When the (110) surface of Ta2FeCoGeSb (I212121) (no spin) is calculated with r2SCAN+rVV10 (remark: may be polar), the specific surface energy is 2.70 J/m^2.

We ran DFT-r2SCAN on LaWN3 (100) (Pca2_1) and found that its specific surface energy is 1.51 J/m^2.

When the (001) surface of TlBi15O8F32 (P1) is calculated with r2SCAN+rVV10, the specific surface energy is 0.53 J/m^2.

When Cs2WO4 (013) (Pnma) is calculated with DFT-r2SCAN, the specific surface energy is 0.23 J/m^2.

When the (310) surface of V2SiO4 (Fd-3m) is calculated with r2SCAN+U, the specific surface energy is 1.99 J/m^2.

We ran DFT-r2SCAN on HfPd (110) (Pm-3m) and found that its specific surface energy is 1.50 J/m^2.

When Zr2CN (10-12) (P6_3/mmc) is calculated with DFT-r2SCAN, the specific surface energy is 2.10 J/m^2.

When CuMg4O5 (120) (Pnnm) is calculated with r2SCAN+U, the specific surface energy is 1.21 J/m^2.

When Y3InO6 (0001) (R-3) is calculated with DFT-r2SCAN, the specific surface energy is 1.45 J/m^2.

We ran DFT-r2SCAN on the (102) surface of SrMo2O4(AsO4)2 (P21/c) and found that its specific surface energy is 0.51 J/m^2.

When KAu3Ga4 (113) (P4/mmm) is calculated with DFT-r2SCAN (remark: perhaps lowered by a distortion), the specific surface energy is 0.58 J/m^2.

We ran DFT-r2SCAN on the (011) surface of BaSiSe3 (Pnma) and found that its specific surface energy is 0.30 J/m^2.